Computed values

HSE06 on r2SCAN+rVV10 geometries run on 2H-WSe2 (P63/mmc) with S on 2.08% of the Se sites (6.7×10²⁰ cm⁻³), bulk layered crystal, periodic array of neutral dopants, at the undoped r2SCAN+rVV10 lattice, no spin-orbit coupling (remark: not checked against measurements) finished: number of itinerant carriers in the host bands per dopant = 0.00, theoretical bandgap of the undoped material = 1.497 eV, theoretical gap between occupied and unoccupied bands of the doped supercell at the sampled k-points = 1.499 eV
TASK on r2SCAN geometries run on GaAs:P (F-43m, N_P = 3.4×10²⁰ cm⁻³, 1.56% of As sites), periodic charge-neutral doping, pristine r2SCAN lattice constants, SOC not included (remark: not checked against measurements) finished: number of itinerant carriers in the host bands per dopant = 0.00
LAK on r2SCAN geometries run on cubic SrTiO3 (Pm-3m) with Ge at 12.5% of the Ti positions and a dopant density of 2.1 × 10²¹ /cm³, periodic charge-neutral doping, pristine r2SCAN lattice constants, SOC not included (remark: not checked against measurements) finished: number of itinerant carriers in the host bands per dopant = 0.00
HSE06 on r2SCAN geometries run on rutile GeO2 (P42/mnm) doped with W on 6.25% of the Ge sites (2.2×10²¹ cm⁻³), q = 0 dopants in a periodic supercell, undoped-host r2SCAN lattice parameters, site symmetry D_2h, scalar-relativistic (remark: not checked against measurements; another form is close in energy, and other methods may prefer it; one dopant per cell can't show mixed charge states) finished: number of itinerant carriers in the host bands per dopant = 0.00
DFT-r2SCAN run on InP (F-43m) with F on 3.12% of the P sites (6.1×10²⁰ cm⁻³), periodic array of neutral dopants, at the undoped r2SCAN+rVV10 lattice, site symmetry mm2, no spin-orbit coupling (remark: not checked against measurements; another form is close in energy, and other methods may prefer it; one dopant per cell can't show mixed charge states) finished: number of itinerant carriers in the host bands per dopant = 0.00
TASK on r2SCAN geometries run on cubic BN (F-43m) with C on 3.12% of the B sites (2.7×10²¹ cm⁻³), periodic array of neutral dopants, at the undoped r2SCAN lattice, site symmetry 3m, no spin-orbit coupling (remark: not checked against measurements; one dopant per cell can't show mixed charge states) finished: number of itinerant carriers in the host bands per dopant = 0.00
TASK on r2SCAN geometries run on 3C-SiC (F-43m) with Zn on 6.25% of the C sites (3.0×10²¹ cm⁻³), periodic array of neutral dopants, at the undoped r2SCAN lattice, no spin-orbit coupling (remark: not checked against measurements; one dopant per cell can't show mixed charge states) finished: number of itinerant carriers in the host bands per dopant = 0.00
TASK on r2SCAN geometries run on 4H-SiC (space group P6₃mc) in which Mn replaces 2.78% of the Si atoms (1.3×10²¹ cm⁻³), ordered array of neutral impurities on quasi-cubic (k) sites, 4 nearest-neighbor C, pure host's r2SCAN lattice, local symmetry 3m, spin-orbit coupling neglected (remark: not checked against measurements; another form is close in energy, and other methods may prefer it; one dopant per cell can't show mixed charge states) finished: number of itinerant carriers in the host bands per dopant = 0.00